Calculated properties

We ran HSE06 on Sc4AsSb2Bi (space group P2/m) (-1.2% biaxial strain in the (001) plane) and found that its computed band gap is 0.0 eV.

When Sc2CH2 (space group P-3m1) is calculated with r²SCAN, the computed band gap is 0.0 eV.

When Y6Pd2LiAg3 (space group I4mm) is calculated with HISS, the computed band gap is 0.0 eV.

When MgZn2In2Se6 (space group P1) (+2% biaxial strain in the (100) plane) is calculated with HSE06, the computed band gap is 1.9 eV.